Calculations on a-Si–C–O–H (38 at.% Si, 35 at.% C, 6 at.% O and 21 at.% H, mass density 2.064 g cm⁻³) with r²SCAN+rVV10 (remark: a learned potential made the glass) yield an E of 120 GPa, an average bond length of 1.892 Å, a formation energy E_f of -0.141 eV per atom and a p of -5.5 GPa.
With r²SCAN+rVV10, we obtain for Si46N28H15C11 glass (2.765 g/cm3) (remark: a learned potential made the glass) an E of 204 GPa, an average bond length of 1.882 Å, a formation energy E_f of -0.434 eV per atom and a p of 1.4 GPa.
With r²SCAN+rVV10, we obtain for amorphous B49Si18H17C16 at 1.909 g/cm³ (remark: a learned potential made the glass) an E of 126 GPa, a ⟨CN⟩ of 4.67, an average bond length of 1.851 Å, a formation energy E_f of 0.232 eV per atom and a p of -3.5 GPa.
With r²SCAN+rVV10, we obtain for amorphous B80Si15H5 at 1.850 g/cm³ (remark: a learned potential made the glass) an E of 142 GPa, a ⟨CN⟩ of 5.48, an average bond length of 1.864 Å, a formation energy E_f of 0.298 eV per atom and a p of -4.7 GPa.
With r²SCAN+rVV10, we obtain for amorphous Si84C16 at 2.512 g/cm³ (remark: a learned potential made the glass) an E of 144 GPa, an average bond length of 2.219 Å, a formation energy E_f of 0.247 eV per atom and a p of -0.47 GPa.
With r²SCAN+rVV10, we obtain for a-B–C–N (57 at.% B, 25 at.% C and 18 at.% N, mass density 1.877 g cm⁻³) (remark: a learned potential made the glass) an E of 159 GPa, a ⟨CN⟩ of 3.48, an average bond length of 1.574 Å, a formation energy E_f of -0.0722 eV per atom and a p of -2.1 GPa.
Calculations on a-Si:H (43 at.% H, mass density 1.769 g cm⁻³) with r²SCAN+rVV10 (remark: a learned potential made the glass) yield an E of 46.7 GPa, a ⟨CN⟩ of 3.99, an average bond length of 2.343 Å, a formation energy E_f of 0.156 eV per atom and a p of 0.82 GPa.
Calculations on a-Si0.411B0.589:H (27 at.% H, mass density 1.561 g cm⁻³) with r²SCAN+rVV10 (remark: a learned potential made the glass) yield an E of 54.7 GPa, a ⟨CN⟩ of 5.16, an average bond length of 1.977 Å, a formation energy E_f of 0.124 eV per atom and a p of -1.6 GPa.
Calculations on a-SiN (atomic ratio Si:N = 54:46, mass density 2.725 g cm⁻³) with r²SCAN+rVV10 (remark: a learned potential made the glass) yield an E of 196 GPa, a ⟨CN⟩ of 3.51, an average bond length of 1.887 Å, a formation energy E_f of -0.745 eV per atom and a p of -3.0 GPa.
Calculations on amorphous Si40C33N27 at 2.444 g/cm³ with r²SCAN+rVV10 (remark: a learned potential made the glass) yield an E of 183 GPa, a ⟨CN⟩ of 3.37, an average bond length of 1.792 Å, a formation energy E_f of -0.160 eV per atom and a p of -6.3 GPa.
With r²SCAN+rVV10, we obtain for amorphous B60N25Si15 at 1.885 g/cm³ (remark: a learned potential made the glass) an E of 140 GPa, a ⟨CN⟩ of 3.93, an average bond length of 1.752 Å, a formation energy E_f of -0.170 eV per atom and a p of -4.6 GPa.
Calculations on a-C:H (9 at.% H, mass density 2.375 g cm⁻³) with r²SCAN+rVV10 (remark: a learned potential made the glass) yield an E of 309 GPa, a ⟨CN⟩ of 3.23, an average bond length of 1.462 Å, a formation energy E_f of 0.539 eV per atom and a p of 3.7 GPa.
Calculations on amorphous silicon (mass density 2.285 g cm⁻³) with r²SCAN+rVV10 (remark: a learned potential made the glass) yield an E of 119 GPa, a ⟨CN⟩ of 3.97, an average bond length of 2.359 Å, a formation energy E_f of 0.252 eV per atom and a p of -0.34 GPa.
Calculations on amorphous B73N17H10 at 2.500 g/cm³ with r²SCAN+rVV10 (remark: a learned potential made the glass) yield an E of 375 GPa, a ⟨CN⟩ of 5.03, an average bond length of 1.707 Å, a formation energy E_f of -0.147 eV per atom and a p of 5.5 GPa.
With r²SCAN+rVV10, we obtain for a-Si0.229C0.5N0.271:H (30 at.% H, mass density 2.327 g cm⁻³) (remark: a learned potential made the glass) an E of 175 GPa, a ⟨CN⟩ of 3.44, an average bond length of 1.651 Å, a formation energy E_f of -0.236 eV per atom and a p of 2.6 GPa.
Calculations on a-Si:H (42 at.% H, mass density 2.090 g cm⁻³) with r²SCAN+rVV10 (remark: a learned potential made the glass) yield an E of 73.0 GPa, a ⟨CN⟩ of 4.01, an average bond length of 2.314 Å, a formation energy E_f of 0.210 eV per atom and a p of 6.0 GPa.
With r²SCAN+rVV10, we obtain for a-B0.5C0.5:H (8 at.% H, mass density 2.649 g cm⁻³) (remark: a learned potential made the glass) an E of 384 GPa, a ⟨CN⟩ of 4.39, an average bond length of 1.634 Å, a formation energy E_f of 0.367 eV per atom and a p of 12 GPa.
Calculations on amorphous Ge20Te80 with r²SCAN+rVV10 (remark: a learned potential made the glass) yield an E of 19.1 GPa, a ⟨CN⟩ of 2.53, an average bond length of 2.721 Å and a formation energy E_f of 0.0788 eV per atom.
Calculations on a-Si0.375C0.403N0.222:H (28 at.% H, mass density 2.484 g cm⁻³) with r²SCAN+rVV10 (remark: a learned potential made the glass) yield an E of 189 GPa, a ⟨CN⟩ of 3.69, an average bond length of 1.792 Å, a formation energy E_f of -0.217 eV per atom and a p of 1.6 GPa.
Calculations on a-Si–C–O (79 at.% Si, 16 at.% C and 5 at.% O, mass density 2.410 g cm⁻³) with r²SCAN+rVV10 (remark: a learned potential made the glass) yield an E of 136 GPa, an average bond length of 2.191 Å, a formation energy E_f of 0.0509 eV per atom and a p of -3.2 GPa.
Calculations on a-BC (atomic ratio B:C = 50:50, mass density 2.332 g cm⁻³) with r²SCAN+rVV10 (remark: a learned potential made the glass) yield an E of 292 GPa, a ⟨CN⟩ of 3.82, an average bond length of 1.614 Å, a formation energy E_f of 0.358 eV per atom and a p of -3.7 GPa.
Calculations on a-Si:H (45 at.% H, mass density 1.650 g cm⁻³) with r²SCAN+rVV10 (remark: a learned potential made the glass) yield an E of 37.4 GPa, a ⟨CN⟩ of 3.98, an average bond length of 2.349 Å, a formation energy E_f of 0.157 eV per atom and a p of -0.035 GPa.
With r²SCAN+rVV10, we obtain for amorphous Si91C9 at 2.458 g/cm³ (remark: a learned potential made the glass) an E of 132 GPa, an average bond length of 2.277 Å, a formation energy E_f of 0.274 eV per atom and a p of 0.68 GPa.
With r²SCAN+rVV10, we obtain for a-Si0.613C0.387:H (7 at.% H, mass density 2.591 g cm⁻³) (remark: a learned potential made the glass) an E of 197 GPa, an average bond length of 2.023 Å, a formation energy E_f of 0.209 eV per atom and a p of -4.2 GPa.